Computed values

Formula & Symmetry & Case & Theory & Remark & Result & measured \\
\hline
Sc6GaN7 & #71 & -1% (001) biaxial strain & PBEsol & - & energy relative to the unstrained cell 3.538 meV/atom; mean in-plane stress, positive in tension -4.994 GPa & - \\
ordered GaSe0.875S0.125 & #156 & -1.2% (0001) biaxial strain & PBE+D3 & - & hole mass (harmonic mean over directions) 0.274 m_e & - \\
Zn3In2Si3N8 & #6 & [100] axis strained uniaxially by -1.5% & HSE06@PBE & - & computed smallest direct gap 2.034 eV & - \\
ordered ZnSe0.5S0.5 & #115 & +2% (001) biaxial strain & PBE+D3(BJ) & - & computed band gap 1.6 eV & - \\
CdSnN2 & R3m & - & MACE-MPA-0 (machine-learned potential) & - & volume 16 Å³/atom & - \\
Cr10FeSb6 & #162 & - & PBE & - & energy of formation 0.4 eV/atom & - \\
Hg2AsI & #160 & - & r2SCAN+D3(BJ) & - & density of states within about 0.2 eV of the Fermi level 0.064 states/eV per atom & - \\
TaW2MoS8 & #156 & - & GFN1-xTB (tight binding) & doubtful: it relaxed to a cell whose proportions differ from the given one's by over 8% & density of states within about 0.4 eV of the Fermi level 0.243 states/eV per atom; shear modulus (Hill average) 27.15 GPa; Young's modulus (Hill average) 70.72 GPa; elastic constant C11 176.4 GPa; elastic constant C12 42.85 GPa; elastic constant C13 13.35 GPa & - \\
ordered In0.5Ga0.5P & #156 & P3m1 ordering, 12% unlike pairs & GFN1-xTB (tight binding) & - & energy relative to the P3m1 order with 25% unlike pairs 32.17 meV/atom & - \\
YAlN2 & #123 & - & PET-MAD-S 1.6 (machine-learned potential) & - & volume 12 Å³/atom & - \\
WTa & #65 & - & EAM (force field) & - & volume 17 Å³/atom & - \\
PZT 50/50 & #25 & -1.2% (010) biaxial strain & r2SCAN+rVV10 & doubtful & hole mass (harmonic mean over directions) 0.574 m_e & - \\
BaMo6S8 & R-3 & -1.6% biaxial strain in the (0001) plane & PBEsol & - & strain normal to the (0001) plane 0.638 % & - \\
TiSn2S3Se3 & P3m1 & - & PBE+D3(BJ) & - & energy of formation -0.7 eV/atom & - \\
2H graphite (carbon) & - & +1% (0001) biaxial strain & LDA & - & energy relative to the unstrained cell 6.535 meV/atom; mean in-plane stress, positive in tension 12.54 GPa & - \\
GaGe2SbTe5 & #156 & +1.5% (0001) biaxial strain & rVV10 & - & energy relative to the unstrained cell 2.437 meV/atom; mean in-plane stress, positive in tension 0.914 GPa & - \\
B2NP & #8 & - & MACE-MPA-0 (machine-learned potential) & - & elastic Debye temperature 927.6 K & - \\
In5AlN3Sb3 & #6 & - & r2SCAN & - & density of states within about 0.4 eV of the Fermi level 0.190 states/eV per atom & - \\
Ba2SnTiO6 & #38 & -1% (001) biaxial strain & PBE & - & computed smallest direct gap 2.880 eV & - \\
Fe3Co2Ni & #123 & +1.5% (001) biaxial strain & PBE & - & volume 12 Å³/atom & - \\
Mg3Cd3SeTe5 & #156 & - & PBEsol & - & elastic constant C13 28.41 GPa; elastic constant C33 64.88 GPa; elastic constant C44 10.67 GPa; Poisson's ratio (Hill average) 0.360; longitudinal speed of sound in a polycrystal 3.450 km/s; transverse speed of sound in a polycrystal 1.615 km/s & - \\
t-zirconia & - & +3% (001) biaxial strain & GW (G0W0 from PBE) & - & computed band gap 4.8 eV & unstrained ZrO2 (tetragonal, P42/nmc): band gap 5.8 eV \\
wurtzite magnesium telluride & - & - & GW (G0W0 from PBE) & - & computed smallest direct gap 3.527 eV & band gap 3.49 eV (β, wurtzite, direct) \\
Zn2InPO2 & #139 & - & PBEsol & - & density 5.826 g/cm³; mean distance to the nearest neighbour 2.192 Å; lattice constant a 3.834 Å; lattice constant c 11.96 Å; mean distance from the Zn site to its 4 nearest neighbours 2.025 Å & - \\